{"formula": "CrFeO3", "sg": "R3c, rhombohedral", "xc": "HSE06 hybrid DFT", "net magnetic moment μ [Bohr magnetons per atom]": 0.00}
{"formula": "Mo3U2Si4", "sg": "P2_1/c, monoclinic", "xc": "r2SCAN meta-GGA", "net magnetic moment μ [Bohr magnetons per atom]": 0.47}